Compound	System	Functional	Remark	Result
4-layer stack of BN in Ab Bc Ca Ac stacking	site letters run upward through the stack, cations lowercase and anions uppercase	r²SCAN+rVV10	-	interlayer gap d between layers 1 and 2 from the bottom, measured between facing atomic planes 3.277 angstrom; interlayer gap d between layers 2 and 3 from the bottom, measured between facing atomic planes 3.267 angstrom; interlayer gap d between layers 3 and 4 from the bottom, measured between facing atomic planes 3.289 angstrom
a-Al2O3 slab with 7.2 surface OH per nm²	reaction CF3C2H4SH → C3H4F3S* + H* (by S-H scission), 1.11 nm² periodic slab, gas held at 10 Pa	transition-state theory on HSE06-D3(BJ)//r²SCAN+rVV10	r2SCAN+rVV10 missed its lab check on sticking probabilities; a lower path may exist; one patch of a glass that a learned potential made; the slab has a lower form; with estimated vibrations	log10 of the forward rate constant from the adsorbed state (s⁻¹) at 250 °C 3.3
an O vacancy near the interface of amorphous SiO2 on amorphous InGaZnO4 (model 2)	0.5 Å into the amorphous InGaZnO4 from interface 1, total charge +2, reaction: H in the O vacancy + H on a nearby anion → the vacancy + H2	r²SCAN + harmonic transition-state theory	one path at one site in one model; only H's modes are counted, with one too many at the saddle; no tunnelling; not checked against measurements	KIE (kH/kD) of the reverse reaction at 125 °C 1.1; KIE (kH/kD) of the reverse reaction at 400 °C 1.2
hydroxylated monoclinic ZrO2(-111), with 4.5 bridging OH per nm²	surface Zr atom (bonded to 6 O, and to Cl of the adsorbate; 1.5 Å below the adsorbate-free surface's top heavy atom; one of 2 alike) beside the adsorbed product of the step O-H* + HfCl4 → O-HfCl3* + HCl, coverage 0.75 per nm²	r²SCAN+rVV10	the product may have lower forms	d_min(Zr–O) 2.04 angstrom; d_max(Zr–O) 2.30 angstrom; d(Zr–Cl_ads) 2.77 angstrom